[r²SCAN+rVV10] single P adatom on monolayer WS2: closest S separation at the diffusion saddle point (lowest-barrier hop) = 3.49 Å, elevation above the unadsorbed surface's outermost atom at the activated state of the easiest hop = 3.08 Å, QTAIM (Bader) charge at the saddle point of the lowest-barrier hop = 0.01 e, unsigned Hirshfeld spin moment of the adatom in the transition state for the easiest hop = 2.83 Bohr magnetons